Compound, Space group, System, Method, Result, expt.
TaMoC2, No. 166, -, GGA-PBE, N(E) within ~0.2 eV of EF 0.438 states/eV per atom; average vF 5.861 10⁵ m/s, -
cubic BaTiO3, No. 221, -1.6% [110] uniaxial strain, r²SCAN, theoretical Eg^dir 2.188 eV, "unstrained BaTiO3 (Pm-3m): band gap = 3.41 eV (thermal gap from high-temperature equilibrium conductivity (above 600 C), conductivity minimum vs PO2)"